crystal & space group & theory & remark & energy of mixing ΔE_mix (reference states: NaLaHf2O6 and NaLaSn2O6, both in space group I-42m) [meV atom⁻¹] \\
\hline
tetragonal SnHfLaNaO6 & I-4 & HSE03 & doubtful: it includes the strain energy of another functional's geometry & -10.77 \\